Computed values

crystal, space group, system, method, remark, result
polar orthorhombic (Pca21) ZrO2 with Sc on 6.25% of the cation sites and compensating vacancies on 1.56% of the O sites, -, "clamped to the polar phase's (001) plane at 0% biaxial strain, in its own lowest orientation, one quasi-random Zr30Sc2O63 cell", r²SCAN+rVV10, not checked against measurements, energy relative to the polar orthorhombic Pca2_1 film 0.0 meV per formula unit
"aqueous conversion of [In(C2H3O2)(H2O)5]²⁺ (octahedral, singlet, ligand bound by 1 carboxyl O) to [In(C2H3O2)(H2O)5]²⁺ (pentagonal bipyramidal, singlet, ligand bound by 2 carboxyl O)", -, "ligand, in any protonation state: acetate", r²SCAN-D4/SMD//B3LYP-D4 with no outer waters, not checked against measurements, standard Gibbs free energy change at 25 °C 0.1 kJ/mol
gas-phase reaction MoO(OMe)4 → MoO(OMe)3 + OMe, -, -, a collision-limit estimate on ωB97M(2)//PBE0-D3(BJ), not checked against measurements, log₁₀ of the upper-bound high-pressure-limit rate coefficient in s⁻¹ at 200 °C -11.0; log₁₀ of the upper-bound high-pressure-limit rate coefficient in s⁻¹ at 300 °C -5.5; log₁₀ of the upper-bound high-pressure-limit rate coefficient in s⁻¹ at 400 °C -1.8
2H-WSe2, P63/mmc, Ba on W's site, r²SCAN+rVV10 with HSE06 band edges, not converged with the cell's size; a charge may not be stable, (+/0) donor level above the valence band 0.04 eV; (+/0) donor level below the conduction band 1.46 eV